Calculated properties

At the RPBE level, Mo substituting for V in KVH3 in Pm-3m (1 in 8) shows a total magnetic moment per cell of 1 Bohr magnetons and a highest spin magnetic moment among all atomic sites of 2.596 Bohr magnetons. According to LDA, a neutral vacancy on the S sublattice (V_S) in Mo₄SSe₄Te₃ in P3m1, #156 (supercell of 48 atoms) has a total magnetic moment per cell of 0.000 Bohr magnetons and a highest spin magnetic moment among all atomic sites of 0.000 Bohr magnetons. According to LDA, a neutral F interstitial defect (Fᵢ) in NaH₂AlCO₅ in Imma, #74 (supercell of 40 atoms) (remark: doubtful) has a total magnetic moment per cell of 0.374 Bohr magnetons and a highest spin magnetic moment among all atomic sites of 0.201 Bohr magnetons. According to mBJ, a neutral vacancy on the Ge sublattice (V_Ge) (site 2 of 2) in GeSi₂N₄ in Pm, #6 (supercell of 28 atoms) has a total magnetic moment per cell of 4 Bohr magnetons and a highest spin magnetic moment among all atomic sites of 0.628 Bohr magnetons. According to LDA, Tl substituting for Pb (site 3 of 3) in MgPb3O4 in P4mm (1 in 12) (remark: doubtful) has a total magnetic moment per cell of 0.372 Bohr magnetons and a highest spin magnetic moment among all atomic sites of 0.029 Bohr magnetons. At the PBE+D3 level, Te at the Br position (Te_Br) in Al₂Se₂ClBr in Pmm2, #25 (at a (001) biaxial strain of -1.2% (ordered structure's axes), site fraction 1/4) (remark: doubtful: the moment doesn't fit the electron count, so bands are partly filled on this k-mesh) shows a total magnetic moment per cell of 0.778 Bohr magnetons and a highest spin magnetic moment among all atomic sites of 0.617 Bohr magnetons. At the WC level, Ga at the Sn position (Ga_Sn) (4-fold site) in SnSi₂CGe₂ in P3m1, #156 (25% Ga-doped) (remark: doubtful) shows a total magnetic moment per cell of 0.070 Bohr magnetons and a highest spin magnetic moment among all atomic sites of 0.047 Bohr magnetons. According to PBE, a neutral vacancy on the Mg sublattice (V_Mg) in LiMgH₃ in R3c, #161 (supercell of 70 atoms) has a total magnetic moment per cell of 2 Bohr magnetons and a highest spin magnetic moment among all atomic sites of 0.077 Bohr magnetons. According to PBEsol, N at the O position (N_O) (next to 2 Ge and 1 Si) in GeSiO₄ in P4̄2₁m, #113 (12.5% N-doped) has a total magnetic moment per cell of 1 Bohr magnetons. According to PBE, a neutral native N interstitial (Nᵢ) in GeSi₅N₈ in Pm, #6 (supercell of 28 atoms) has a total magnetic moment per cell of 1 Bohr magnetons. At the r2SCAN level, a neutral H interstitial in GeSi11 in C2 (36-atom cell) (remark: doubtful) shows a total magnetic moment per cell of 0.047 Bohr magnetons and a highest spin magnetic moment among all atomic sites of 0.007 Bohr magnetons. At the LDA level, Pb at the Li position (Pb_Li) in ilmenite-type lithium metaniobate in R3̄, #148 (site fraction 1/8) shows a total magnetic moment per cell of 0.941 Bohr magnetons and a highest spin magnetic moment among all atomic sites of 0.275 Bohr magnetons. At the PBE level, N at the O position (N_O) (site 2 of 3) in ditantalum pentoxide in Cmmm, #65 (10% N-doped) shows a total magnetic moment per cell of 0.924 Bohr magnetons and a highest spin magnetic moment among all atomic sites of 0.428 Bohr magnetons. According to PBEsol, Cl at the O position (Cl_O) (site 3 of 3) in lithium orthoarsenate in Pmn2₁, #31 (site fraction 1/16) has a total magnetic moment per cell of 1 Bohr magnetons and a highest spin magnetic moment among all atomic sites of 0.142 Bohr magnetons. At the PBE level, a neutral vacancy on the Si sublattice (V_Si) in SnSiO₄ in P4̄2₁m, #113 (supercell of 24 atoms) shows a total magnetic moment per cell of 4 Bohr magnetons and a highest spin magnetic moment among all atomic sites of 0.527 Bohr magnetons. At the revPBE level, Au at the Zn position (Au_Zn) in CdZnS₂ in R3m, #160 (site fraction 1/7) (remark: doubtful: the moment doesn't fit the electron count, so bands are partly filled on this k-mesh) shows a total magnetic moment per cell of 0.853 Bohr magnetons and a highest spin magnetic moment among all atomic sites of 0.229 Bohr magnetons. According to PBEsol, a neutral P interstitial in AgPS3 in C2/m (30-atom cell) has a total magnetic moment per cell of 1 Bohr magnetons and a highest spin magnetic moment among all atomic sites of 0.157 Bohr magnetons. According to mBJ, Pb at the Ga position (Pb_Ga) in GaAlN₂ in P3m1, #156 (site fraction 1/9) has a total magnetic moment per cell of 1 Bohr magnetons and a highest spin magnetic moment among all atomic sites of 0.231 Bohr magnetons. According to PBE, a neutral Li-on-Ge antisite defect (Li_Ge) in LiBGeO₄ in I4̄, #82 (supercell of 35 atoms) has a total magnetic moment per cell of 3 Bohr magnetons and a highest spin magnetic moment among all atomic sites of 0.454 Bohr magnetons. According to r2SCAN, Al at the Ge position (Al_Ge) (site 1 of 3) in Ge₃Si₃N₈ in Cc, #9 (site fraction 1/6) (remark: doubtful) has a total magnetic moment per cell of 0.499 Bohr magnetons and a highest spin magnetic moment among all atomic sites of 0.087 Bohr magnetons. According to PBE0, Ru substituting for Ga in GaP in P3m1 (1 in 18) (remark: doubtful) has a total magnetic moment per cell of 1 Bohr magnetons. At the PBE+D3 level, a neutral vacancy on the In sublattice (V_In) (site 1 of 2) in InAl₂N₃ in Cm, #8 (supercell of 36 atoms) shows a total magnetic moment per cell of 3 Bohr magnetons and a highest spin magnetic moment among all atomic sites of 0.324 Bohr magnetons. At the PBEsol level, a neutral vacancy on the Al sublattice (V_Al) (4-fold site) in ScAl₃C₃ in P6₃/mmc, #194 (supercell of 42 atoms) (remark: doubtful: the moment doesn't fit the electron count, so bands are partly filled on this k-mesh) shows a total magnetic moment per cell of 0.513 Bohr magnetons and a highest spin magnetic moment among all atomic sites of 0.065 Bohr magnetons. At the PBE level, Y substituting for Sr in BaSr2P2O8 in R-3m (1 in 4) shows a total magnetic moment per cell of 1 Bohr magnetons.